| Formula | System | Theory | Remark | Result |
|---|---|---|---|---|
| Al substituting for Si at the coincidence interface of B20 CoSi(001) with O-terminated α-quartz SiO2(0001) | substituting for Si on the interface plane, one solute atom per 1.54 nm², matched at 8:7 surface cells, rotated by 0°, SiO2 strained by 2.9% and 1.8% | r2SCAN | not checked against measurements; an idealized interface, with no sites tried inside the SiO2; the partner has distorted; the host has moments that may be an artifact; the interface was relaxed in a higher electronic state; the solute relaxes over 1 Å off that site | ΔE$_{seg}$ from a substitutional site in bulk CoSi (negative = attractive) -0.62 eV |
| Al replacing Si at the coincidence heterointerface of CoSi(001) in the B20 structure and the Ti-terminated (111) face of TiN | solute coverage 1 atom per 1.15 nm², 6:15 coincidence cell, 0° rotation, TiN strained 1.5% and -2.4% | PBEsol | not checked against measurements; an idealized interface, with no sites tried inside the TiN; the interface was relaxed in a higher electronic state | energy of the solute at its most stable segregation site minus that on a substitutional site in bulk CoSi -0.17 eV |
| Co substituting for Si at the coincidence interface of B20 CoSi(001) with Ta-terminated WC-type TaN(0001) | one antisite in an interface area of 1.54 nm², surface-cell ratio 8:21, relative rotation 0°, mismatch accommodated in TaN (-0.5%, -1.5%) | RPBE | not checked against measurements; an idealized interface, with no sites tried inside the TaN; the interface was relaxed in a higher electronic state | energy of the solute at its most stable segregation site minus that on a substitutional site in bulk CoSi -1.02 eV |
| Co substituting for Si at the coincidence interface of B20 CoSi(001) with Ti(0001) | substituting on the most compressed Si site, one antisite atom per 1.15 nm², matched at 6:15 surface cells, rotated by 0°, Ti strained by 3.4% and -0.5% | r2SCAN | not checked against measurements; an idealized interface, with no sites tried inside the Ti; the partner has distorted; a lower structure may exist; the host has moments that may be an artifact; the interface was relaxed in a higher electronic state | ΔE$_{seg}$ from a substitutional site in bulk CoSi (negative = attractive) -0.21 eV |
| Si substituting for Co at the coincidence interface of B20 CoSi(001) with Ru(0001) | substituting on the most open Co site, one antisite atom per 0.96 nm², matched at 5:15 surface cells, rotated by 11.6°, Ru strained by 2.5% and -1.4% | r2SCAN | not checked against measurements; an idealized interface, with no sites tried inside the Ru; the host has moments that may be an artifact; the interface was relaxed in a higher electronic state; the antisite atom relaxes over 1 Å off that site | ΔE$_{seg}$ from a substitutional site in bulk CoSi (negative = attractive) -2.14 eV |